Computed values

crystal  method  shortest W-W distance [Å]
Σ3(772̄)/(1 1 10)[11̄0] asymmetric tilt GB in bcc W  DFT (r2SCAN)  2.51